Computed values

* SnNi3Ge2 (P6/mmm): MS0 DOS within ~0.2 eV of EF 0.556 states/eV per atom
* ZrPt2S2Te4 (P3m1), under an applied pressure of 1 GPa: optB88-vdW DOS within ~0.2 eV of EF 0.482 states/eV per atom
* WPd2 (Immm): LDA DOS within ~0.2 eV of EF 0.590 states/eV per atom, average electron speed at the Fermi level 4.884 10⁵ m/s
* AgCuCl6 (P312): PBEsol DOS within ~0.2 eV of EF 0.935 states/eV per atom, GH 11.72 GPa, isotropic Young's modulus in the Voigt–Reuss–Hill (VRH) scheme 32.10 GPa, elastic stiffness c11 51.43 GPa, elastic stiffness c12 31.86 GPa, elastic stiffness c13 34.78 GPa
* Hf2Ti3Rh (R-3m): LDA DOS within ~0.2 eV of EF 1.296 states/eV per atom
* MgTl2Te4 (R-3m): r2SCAN DOS within ~0.2 eV of EF 0.152 states/eV per atom
* TaCu (P-6m2): TM DOS within ~0.2 eV of EF 0.597 states/eV per atom, average electron speed at the Fermi level 4.832 10⁵ m/s
* Pb4Ge3Si3 (Imm2), fixed Sn4Ge3Si3 cell: PBEsol DOS within ~0.2 eV of EF 0.149 states/eV per atom
* SrRuRhAs2 (I-4m2): optB88-vdW DOS within ~0.2 eV of EF 0.390 states/eV per atom, GH 34.99 GPa, isotropic Young's modulus in the Voigt–Reuss–Hill (VRH) scheme 92.35 GPa, elastic stiffness c11 172.6 GPa, elastic stiffness c12 75.71 GPa, elastic stiffness c13 56.20 GPa
* BaIr (R-3m): AM05 DOS within ~0.2 eV of EF 1.365 states/eV per atom, average electron speed at the Fermi level 2.568 10⁵ m/s, largest atomic spin magnetic moment 0.000 Bohr magnetons
* TiGaSi (Cmcm): HSE06 DOS within ~0.2 eV of EF 0.341 states/eV per atom
* Sr2Ag3In (Cm), at 1 GPa: vdW-DF2 DOS within ~0.2 eV of EF 0.627 states/eV per atom
* MoPdGa (P-6m2): PBEsol DOS within ~0.2 eV of EF 1.273 states/eV per atom, average electron speed at the Fermi level 2.430 10⁵ m/s, orientationally averaged unscreened plasma frequency 4.672 eV, basal-plane Drude plasma energy ħω_p 4.497 eV, unscreened plasma frequency along c 5.003 eV, orientationally averaged ρλ figure of merit 7.852 10⁻¹⁶ Ω m²
* V3Mo (Immm): HSE06 DOS within ~0.2 eV of EF 0.988 states/eV per atom, average electron speed at the Fermi level 4.243 10⁵ m/s
* TaS2 (R-3m): HSE06 DOS within ~0.2 eV of EF 0.436 states/eV per atom, average electron speed at the Fermi level 6.103 10⁵ m/s
* W3MoRu2 (Cmmm), fixed Nb3MoRu2 cell: r2SCAN DOS within ~0.2 eV of EF 0.904 states/eV per atom, orientationally averaged unscreened plasma frequency 4.147 eV, orientationally averaged ρλ figure of merit 10.54 10⁻¹⁶ Ω m²
* Y2Zr2Ag (I4/mmm): r2SCAN+SOC DOS within ~0.2 eV of EF 1.204 states/eV per atom
* WRu (R3): r2SCAN DOS within ~0.2 eV of EF 0.862 states/eV per atom
* MoSi2-type Au2Al (I4/mmm), ε_biax = -0.5% in the (001) plane: WC DOS within ~0.2 eV of EF 0.234 states/eV per atom, average electron speed at the Fermi level 11.61 10⁵ m/s
* Fe7Mn (Im-3m): r2SCAN DOS within ~0.2 eV of EF 0.672 states/eV per atom, spin polarisation of the electronic states near the Fermi level -59.84 %, largest atomic spin magnetic moment 3.440 Bohr magnetons
* Ru, +3% strain along the [0001] axis, no transverse cell relaxation: TPSS DOS within ~0.2 eV of EF 0.853 states/eV per atom, average electron speed at the Fermi level 6.265 10⁵ m/s
* B5N4Sb (I-4m2): HSE06 DOS within ~0.2 eV of EF 0.064 states/eV per atom
* Y2C (P-3m1): r2SCAN DOS within ~0.2 eV of EF 0.861 states/eV per atom, average electron speed at the Fermi level 2.251 10⁵ m/s, energy relative to the R-3m phase 30.38 meV atom⁻¹
* α-Ti (P63/mmc), +1% strain along the [11-20] axis, no transverse cell relaxation: r2SCAN DOS within ~0.2 eV of EF 0.946 states/eV per atom, average electron speed at the Fermi level 3.088 10⁵ m/s, strain energy per atom 1.073 meV atom⁻¹, uniaxial tensile stress (negative in compression) 1.871 GPa
* VPd5 (Cmmm): HSE06 DOS within ~0.2 eV of EF 0.449 states/eV per atom, spin polarisation of the electronic states near the Fermi level 34.92 %, largest atomic spin magnetic moment 1.984 Bohr magnetons
* BaSrGa2Si2 (P4mm): LDA DOS within ~0.2 eV of EF 0.456 states/eV per atom
* L12 CrNi3 (Pm-3m): rVV10 DOS within ~0.2 eV of EF 1.221 states/eV per atom, average electron speed at the Fermi level 1.851 10⁵ m/s, spin polarisation of the electronic states near the Fermi level 71.73 %, largest atomic spin magnetic moment 2.106 Bohr magnetons
* RhAu (I41/amd), on the lattice of RhPt: r2SCAN DOS within ~0.2 eV of EF 0.703 states/eV per atom, average electron speed at the Fermi level 4.413 10⁵ m/s, spin polarisation of the electronic states near the Fermi level -42.66 %, largest atomic spin magnetic moment 0.971 Bohr magnetons
* Co4Pt5 (I4/mmm): r2SCAN DOS within ~0.2 eV of EF 0.668 states/eV per atom, spin polarisation of the electronic states near the Fermi level -51.38 %, largest atomic spin magnetic moment 2.170 Bohr magnetons
* Sn2SiGe2 (R3m), under an applied pressure of 8 GPa: HSE06 DOS within ~0.2 eV of EF 0.084 states/eV per atom
* W3Si4 (I4/mmm): WC DOS within ~0.2 eV of EF 0.167 states/eV per atom
* Ta2RhNiCu2Al2 (P-4m2), fixed Hf2RhNiCu2Al2 cell: r2SCAN DOS within ~0.2 eV of EF 0.318 states/eV per atom